DFT results

Within HSE06+D3, SnS₂ (#166) is found to have a calculated band gap of 2.16 eV. Measurements on SnS2 (CdI2 type, berndtite, P-3m1) find a band gap of 2.2 eV. KBaBiHgO₆ (#216) was studied in DFT (r2SCAN), where its energy of formation equals -1.18 eV per atom.